Calculated properties

We ran GGA-PBEsol on a (110)-oriented Sc5GeTe4 surface (I4/m, tetragonal) (12.9 Å film) and found that its surface energy is 0.60 J m-2.
When a neutral H interstitial in Pt5AgSi (P4/mmm) (28-atom cell) is calculated with LAK, the density of states N(E) averaged over approximately E_F ± 0.4 eV is 0.628 states/eV per atom.